Simulation summary

At the HSE06 hybrid DFT level, wurtzite Al0.67Sc0.33N with Y on 12.5% of the cation sites (stress-free, one quasi-random Al26Sc16Y6N48 cell) shows a longitudinal acoustic velocity along c (open circuit) of 8.07 km/s. At the HSE06 hybrid DFT level, wz-GaN with a cation-site Er concentration of 4.17% (stress-free, Ga46Er2N48 SQS supercell, one configuration) (remark: not checked against measurements) shows a longitudinal acoustic velocity along c (open circuit) of 7.74 km/s. At the HSE06 hybrid DFT level, titanium-doped wurtzite Al0.67Sc0.33N (6.25% of the cation sites) with 2.08% compensating cation vacancies (stress-free, Al28Sc16Ti3N48 SQS supercell, one configuration) shows a longitudinal acoustic velocity along c (open circuit) of 8.06 km/s. According to r²SCAN+rVV10, wz-GaN with a cation-site In concentration of 16.7% (stress-free, Ga40In8N48 SQS supercell, one configuration) (remark: not checked against measurements) has a longitudinal acoustic velocity along c (open circuit) of 7.64 km/s. According to r²SCAN+rVV10, wurtzite ZnO with Mg on 16.7% of the cation sites ((0001) film at 0% biaxial strain, one quasi-random Zn40Mg8O48 cell) (remark: not checked against measurements) has a longitudinal acoustic velocity along c (open circuit) of 6.67 km/s. At the DFT (PBEsol) level, wurtzite AlN with Ca on 8.33% of the cation sites and Ti on 8.33% of the cation sites ((0001) film at +3% biaxial strain, one quasi-random Al40Ca4Ti4N48 cell) (remark: not checked against measurements) shows a longitudinal acoustic velocity along c (open circuit) of 8.90 km/s. According to DFT-LDA, wz-AlN with a cation-site In concentration of 16.7% ((0001) film, -2% biaxial strain, one Al40In8N48 SQS) (remark: not checked against measurements) has a longitudinal acoustic velocity along c (open circuit) of 9.85 km/s. At the DFT (PBEsol) level, magnesium- and tantalum-codoped wurtzite AlN, with 16.7% and 8.33% of cation sites occupied, respectively ((0001) film, +2% biaxial strain, one Al36Mg8Ta4N48 SQS) (remark: not checked against measurements) shows a longitudinal acoustic velocity along c (open circuit) of 8.15 km/s. At the DFT (PBEsol) level, wurtzite ZnO with Be on 33.3% of the cation sites (stress-free, one quasi-random Zn32Be16O48 cell) (remark: not checked against measurements) shows a longitudinal acoustic velocity along c (open circuit) of 7.11 km/s. According to DFT (PBEsol), wz-AlN with a cation-site La concentration of 8.33% ((0001) film, -1% biaxial strain, one Al44La4N48 SQS) (remark: not checked against measurements) has a longitudinal acoustic velocity along c (open circuit) of 9.61 km/s. At the r²SCAN+rVV10 level, Se-doped wurtzite ZnO (2.08% anion substitution) (Zn48O47Se periodic cell, no epitaxial constraint, relaxed lattice) (remark: not checked against measurements) shows a longitudinal acoustic velocity along c (open circuit) of 6.43 km/s. According to DFT (PBEsol), wz-ZnO with a cation-site Be concentration of 50% (stress-free, Zn24Be24O48 SQS supercell, one configuration) (remark: not checked against measurements) has a longitudinal acoustic velocity along c (open circuit) of 7.61 km/s. At the DFT-LDA level, calcium- and silicon-codoped wurtzite Al0.75Sc0.25N, with 4.17% and 4.17% of cation sites occupied, respectively (stress-free, Al32Sc12Si2Ca2N48 SQS supercell, one configuration) shows a longitudinal acoustic velocity along c (open circuit) of 9.01 km/s. According to DFT-LDA, wz-AlN with a cation-site Y concentration of 16.7% (stress-free, Al40Y8N48 SQS supercell, one configuration) has a longitudinal acoustic velocity along c (open circuit) of 9.09 km/s. At the DFT (PBEsol) level, silicon-doped wurtzite Al0.75Sc0.25N (6.25% of the cation sites) with 2.08% compensating cation vacancies ((0001) film, -3% biaxial strain, one Al32Sc12Si3N48 SQS) (remark: not checked against measurements) shows a longitudinal acoustic velocity along c (open circuit) of 9.51 km/s. According to DFT (PBEsol), wurtzite GaN with Mg on 2.08% of the cation sites and O on 2.08% of the anion sites (stress-free, one quasi-random Ga47MgN47O cell) (remark: not checked against measurements) has a longitudinal acoustic velocity along c (open circuit) of 7.92 km/s.